## beta-Ge3N4, lithium substitutional on germanium, 1 out of 18
r²SCAN results
theoretical largest eigenvalue gap in the neighborhood of the Fermi level: 1.505 eV
theoretical HOMO-LUMO energy gap ΔE_HL: 0.276 eV

## SrCa2O3 [P-3m1, #164], indium substitutional on calcium, 1 out of 8
SCAN results
theoretical largest eigenvalue gap in the neighborhood of the Fermi level: 2.299 eV
theoretical HOMO-LUMO energy gap ΔE_HL: 0.110 eV

## Mg2ZnO3 [Cmmm, #65], indium substitutional on magnesium (site 1 of 3), 1 out of 16
WC results
theoretical largest eigenvalue gap in the neighborhood of the Fermi level: 1.917 eV
theoretical HOMO-LUMO energy gap ΔE_HL: 0.000 eV

## Ga6AlAs4Sb3 [P1, #1]
r²SCAN results
theoretical largest eigenvalue gap in the neighborhood of the Fermi level: 0.658 eV
theoretical HOMO-LUMO energy gap ΔE_HL: 0.658 eV